{"compound": "amorphous InGaZnO4 of low density (5.53 g/cm³)", "system": "Zn atom (bonded to 4 O; 3.55 Å from the defect) at interstitial H (charge +1; as a hydroxyl; nearest metals In at 2.6 Å, In at 2.7 Å, Zn at 2.8 Å, Zn at 3.0 Å and In at 3.1 Å)", "method": "r²SCAN", "remark": "not checked against measurements; a learned potential made the glass; without the cell's charged background, about 0.2 eV higher per unit of positive charge; with the core hole its sign may differ", "initial-state Zn 1s binding-energy shift (relative to its element's mean in the defect-free film) [eV]": 0.06, "initial-state Zn 1s binding-energy shift (relative to the same atom without the defect) [eV]": -0.08}